InAlN2 in R3m by MS2 → mean electron mass 0.13 m_e
AlBN₂ in R3 by PBE+D3(BJ) → mean electron mass 0.49 m_e
gallium sulfide (GaS) in P6₃mc, +1.12% shear strain between [1-100] and [11-20] by r2SCAN+rVV10 → mean electron mass 0.48 m_e
potassium aluminum zirconium oxide (KAlZr₂O₆) in Amm2 by DFT (r2SCAN) → mean electron mass 0.62 m_e
moissanite-6H (SiC), +1.8% shear strain between [11-20] and [0001] by DFT (PBE) (remark: doubtful) → mean electron mass 0.55 m_e; vs measured: unstrained SiC (6H, P63mc): electron mass = 0.61 m_e
sodium sulfide (Na₂S) in P6₃/mmc, at 2 GPa by DFT (LDA) → mean electron mass 0.23 m_e
layered LiCoO2 in R-3m, -1.5% biaxial strain in the (11-20) plane, other dimensions held by DFT (PBEsol) → mean electron mass 1.55 m_e
Pb₄Se₃Te in C2/m by DFT (PBE) (remark: doubtful: the gap is so narrow that the bands may be inverted) → mean electron mass 0.09 m_e
Ge₃Si₃N₈ in Pm, -3% biaxial strain in the (001) plane, other dimensions held by mBJ → mean electron mass 0.42 m_e
indium gallium aluminum antimonide (InGaAl₂Sb₄) in Pmm2, at 3 GPa by DFT (PBE) → mean electron mass 0.12 m_e
MoSeTe, two-dimensional crystal by DFT (PBEsol) → mean electron mass 0.61 m_e
polar orthorhombic ZrO₂, +1% biaxial strain in the (001) plane by DFT (PBEsol) (remark: doubtful) → mean electron mass 2.01 m_e
ScBi2SbTe6 in R3m, +1.2% biaxial strain in the (0001) plane by DFT (LDA) → mean electron mass 0.28 m_e
CdInS₂Br in C2/m by DFT (r2SCAN) → mean electron mass 0.48 m_e
GaAl3N4 in P3m1, +3% biaxial strain in the (0001) plane, other dimensions held by mBJ → mean electron mass 0.30 m_e
Pb₄SeTe₃ in R3m by DFT (PBEsol) → mean electron mass 0.31 m_e